Calculated properties

Task: estimate the HSE result for a substitutional Ti impurity at the Sc site (TiSc) in Sc2S2Se in No. 71 (1 in 18).
Answer: net magnetic moment of the simulation cell (spin only) 1 Bohr magnetons and highest spin magnetic moment among all atomic sites 0.867 Bohr magnetons

Task: estimate the HISS result for a ScIn4N5(010) slab in No. 8 (7.0 Å film).
Answer: theoretical band gap 2.13 eV

Task: estimate the r²SCAN result for an Y3Fe2B2N3(100) slab in No. 139 (6.8 Å film).
Answer: density of electronic states g(E) within roughly 0.2 eV on either side of the Fermi level 0.361 states/eV per atom, spin polarisation in the vicinity of the Fermi level -32.25 % and highest spin magnetic moment among all atomic sites 2.589 Bohr magnetons

Q: What does r2SCAN+rVV10 give for a neutral Fe vacancy (VFe) in SrAcFeO4 in No. 107 (35-atom cell, from the pure elements) (remark: doubtful: it includes the strain energy of another functional's geometry)?
A: The energy of formation is 3.36 eV.

Task: estimate the r²SCAN result for a Ni2AuSn4(10-11) slab in No. 166 (10.9 Å film).
Answer: γ_surf 0.80 J/m^2

Task: estimate the HSE result for a substitutional Rh impurity at the Bi site (RhBi) in Bi2Si3O9 in No. 176 (1 in 4).
Answer: unit-cell edge length a 6.683 Å, c-axis length 9.658 Å, ⟨d⟩ from the doped site to its 3 NNs 1.932 Å and ΔV/V (per-atom volumes) -4.975 %

Q: What does r2SCAN+rVV10 give for MnPtSeS3 in No. 6 (remark: not the ground state)?
A: The E_form is -0.62 eV per atom.

Task: estimate the r2SCAN+rVV10 result for GeBiSbTe4 in No. 11.
Answer: calculated density 6.781 g/cm^3, average nearest-neighbor distance 2.957 Å, unit-cell edge length a 7.456 Å, unit-cell edge length b 4.300 Å, c-axis length 14.18 Å and β (conventional cell) 100.0 °

Task: estimate the r²SCAN result for a neutral Fe self-interstitial (Fe_i) in RbFeS2O8 in No. 147 (36-atom cell) (remark: not the ground state).
Answer: max. displacement of host atoms 0.417 Å

Task: estimate the r²SCAN result for a TiCuSb(001) slab in No. 139 (13.4 Å film).
Answer: γ_surf 0.80 J/m^2

Q: What does DSH give for a substitutional Pd impurity at the Y site (PdY) (site 1 of 2) in cubic Y2O3 (1 in 16) (remark: doubtful)?
A: The theoretical largest spacing between adjacent energy levels near the Fermi level is 4.259 eV.
When undoped Y2O3 (Ia-3) is measured, the band gap is 5.6 eV (approximate value).

Task: estimate the r2SCAN+rVV10+SOC result for MgIn2As2 in No. 194 (remark: doubtful: it includes the strain energy of another functional's geometry).
Answer: E_form -0.40 eV per atom